Calculated properties

formula, space group, system, functional, remark, result
Ba2Fe2OSe2F2, I4/mmm, "V_{F}^0 center, periodic cell with 36 atoms", HSE06, -, density of states within about 0.4 eV of the Fermi level 0.047 states/eV per atom; spin polarisation near the Fermi level -97.64 %; net spin moment of the cell 31 μB; largest spin moment on one atom 3.462 μB
ZrAuCu, P-6m2, -, r2SCAN, -, density of states within about 0.4 eV of the Fermi level 0.593 states/eV per atom
K2CdCl4, C2/m, -, PBEsol, -, elastic Debye temperature 195.1 K
Ti4GaC2S, P-6m2, -, PBEsol, -, elastic constant C33 312.2 GPa; elastic constant C44 137.0 GPa; Poisson's ratio (Hill average) 0.189; longitudinal speed of sound in a polycrystal 8.121 km/s; transverse speed of sound in a polycrystal 5.030 km/s; elastic Debye temperature 707.1 K
HfSn3S3Se5, P3m1, "Cl substituting for S (site 3 of 3), 1 in 9", LDA, doubtful: it includes the strain energy of another functional's geometry, substitution energy -0.41 eV
Y2Ir4GaGe3, P-4m2, "V_{Ir}^0 center (site 3 of 3), periodic cell with 30 atoms", r2SCAN, -, density of states within about 0.4 eV of the Fermi level 0.443 states/eV per atom
Ir2Ga9, Pc, -, PBEsol, -, density of states within about 0.4 eV of the Fermi level 0.227 states/eV per atom
MgTiIrPt, I-4m2, -, r2SCAN+SOC, -, density of states within about 0.2 eV of the Fermi level 0.287 states/eV per atom; mean Fermi velocity 6.258 10⁵ m/s
LaCrF6(001) surface, Fm-3m, 8.4 Å thin film, PBEsol, -, net moment 0.38 μB per atom
Ti2ZnSb3, P-4m2, "In_{Zn} center, 1-in-4 replacement", PBEsol, -, density of states within about 0.4 eV of the Fermi level 0.623 states/eV per atom
MgB4, Pnma, "Cl substituting for B (5-fold site), 1 in 32", HSE06, -, theoretical widest gap near the Fermi level 1.016 eV; theoretical gap between filled and empty levels 1.016 eV
Nb2Pt2Ag3Pd5, Cm, -, PBEsol, -, longitudinal speed of sound in a polycrystal 4.851 km/s; transverse speed of sound in a polycrystal 2.485 km/s; elastic Debye temperature 332.8 K
Hf3PtAl3Ge2, P31m, "neutral Pt-on-Hf antisite, 27-atom cell, from the pure elements", HSE06, doubtful: it includes the strain energy of another functional's geometry, defect formation energy 0.51 eV
Ca5AuZn4, P4/mmm, -, r2SCAN+D3(BJ)-ATM, -, volume 23.7 Å³ per atom
MgZrCo2(110) surface, Fm-3m, 4.3 Å thin film, LDA, doubtful: it includes the strain energy of another functional's geometry, surface energy 1.86 J/m²
Pt5Se8Te2, P-3m1, "neutral Pt vacancy (site 2 of 3), 45-atom cell", HSE06+D3(BJ), -, density of states within about 0.4 eV of the Fermi level 0.176 states/eV per atom